First-principles data

Formula; Space group; expt.; Functional; Speed of sound (longitudinal, polycrystalline) [km/s]; Transverse sound velocity vt of the polycrystalline aggregate [km/s]; Elastic Debye temperature θD [K]
In₂Rh; Fm3̄m; -; PET-OMat-S (machine-learned potential); 3.910; 1.837; 220.3
zinc-blende HgSe; F4̄3m; Debye temperature 151 K (zincblende, from elastic constants, low-temperature limit); PET-MAD-S 1.6 (machine-learned potential); 2.839; 1.273; 137.9